First-principles data

We ran r²SCAN on Sm2SiO4Se in Pbcm (at 300 K) and found that its frequency ω at which the normalized cumulative κL reaches 50% is 53 cm⁻¹ and its frequency ω at which the normalized cumulative κL reaches 90% is 245 cm⁻¹.